First-principles data

Calculations on HCO adsorbed on Ru(0001) precovered with 11.8 O per nm² (1.02 nm² cell) with rev-vdW-DF2 (remark: this method missed its lab check on clean surfaces; an adsorbed state may be short-lived) yield an adsorption energy difference from the bare surface (positive if weaker) of 0.78 eV.